Simulation summary

Q: What does rev-vdW-DF2 give for NH3 on Mo(110) precovered with 1.1 ethylbenzene molecules per nm² (1.75 nm² cell, PhEt: ethylbenzene) (remark: this method missed its lab check on clean surfaces; the clean surface's cell may differ in width)?
A: The change in adsorbate binding energy from the clean surface (positive = weakened, negative = strengthened) is 0.10 eV.

Q: What does optB88-vdW//rev-vdW-DF2 give for atomic H adsorbed on Ir(111) precovered with 1.9 (MeCp) per nm² (in-plane cell area 1.61 nm²) (remark: the same calculation in rev-vdW-DF2 missed its lab check on clean surfaces; the clean surface's cell may differ in width)?
A: The change in adsorbate binding energy from the clean surface (positive = weakened, negative = strengthened) is 0.06 eV.

Task: estimate the rev-vdW-DF2 result for SiH3 on acac-precovered Ru(0001) (2.5 acac/nm²) (1.59 nm² cell, acac: acetylacetonate) (remark: this method missed its lab check on clean surfaces; the clean surface's cell may differ in width).
Answer: change in adsorbate binding energy from the clean surface (positive = weakened, negative = strengthened) 0.39 eV

Task: estimate the RPBE//rev-vdW-DF2 result for AlI3 adsorbed on Al-terminated θ-CuAl2(001) precovered with 3.8 (Cp) per nm² (1.83 nm² cell) (remark: the same calculation in rev-vdW-DF2 missed its lab check on clean surfaces; the surface itself rearranges; an adsorbed state may be short-lived; the search may have missed a lower arrangement of the layer; the clean surface's cell may differ in width; it binds differently on the clean surface).
Answer: change in adsorbate binding energy from the clean surface (positive = weakened, negative = strengthened) 1.09 eV

Q: What does RPBE//rev-vdW-DF2 give for Ni(cyclo[CCHCHCHCH])(CH2CHCH2) adsorbed on Al/Ni-terminated NiAl(110) precovered with 0.6 Ni(Cp) per nm² (1.64 nm² cell) (remark: the same calculation in rev-vdW-DF2 missed its lab check on clean surfaces; the clean surface's cell may differ in width)?
A: The change in adsorbate binding energy from the clean surface (positive = weakened, negative = strengthened) is 0.10 eV.

Task: estimate the RPBE//rev-vdW-DF2 result for O2 on Rh(111) with 4.0 preadsorbed Cl atoms per nm² (in-plane cell area 1.01 nm²) (remark: the same calculation in rev-vdW-DF2 missed its lab check on clean surfaces; an adsorbed state may be short-lived).
Answer: change in adsorbate binding energy from the clean surface (positive = weakened, negative = strengthened) 0.20 eV

Q: What does RPBE//rev-vdW-DF2 give for SiH4/NiSi(111) (Ni/Si termination, acac precoverage 1.9 × 10¹⁴ cm⁻²) (1.54 nm² cell, acac: acetylacetonate) (remark: the same calculation in rev-vdW-DF2 missed its lab check on clean surfaces; the clean surface's cell may differ in width)?
A: The change in adsorbate binding energy from the clean surface (positive = weakened, negative = strengthened) is 0.07 eV.

Task: estimate the rev-vdW-DF2 result for SiH3SiH2 adsorbed on the Si-terminated (111) face of CoSi2 after preadsorption of 5.4 SiCl species per nm² (in-plane cell area 1.12 nm²) (remark: this method missed its lab check on clean surfaces; a bond is so stretched that an adsorbate may be little more than its pieces).
Answer: change in adsorbate binding energy from the clean surface (positive = weakened, negative = strengthened) 0.46 eV

Q: What does optB88-vdW//rev-vdW-DF2 give for Ti(CH3)2Cp2 adsorbed on Si-terminated C54-TiSi2(111) precovered with 17.6 Ti per nm² (in-plane cell area 1.82 nm²) (remark: the same calculation in rev-vdW-DF2 missed its lab check on clean surfaces; the program warned about an electronic state; it may split as it lands; it binds differently on the clean surface)?
A: The change in adsorbate binding energy from the clean surface (positive = weakened, negative = strengthened) is -2.00 eV.

Q: What does rev-vdW-DF2 give for SiI4 adsorbed on the Si-terminated (112) surface of tetragonal MoSi2 precovered with Si at 7.3 nm⁻² (in-plane cell area 1.24 nm²) (remark: this method missed its lab check on clean surfaces; an adsorbate has partly split; an adsorbed state may be short-lived; the search may have missed a lower arrangement of the layer; it binds differently on the clean surface)?
A: The change in adsorbate binding energy from the clean surface (positive = weakened, negative = strengthened) is 1.18 eV.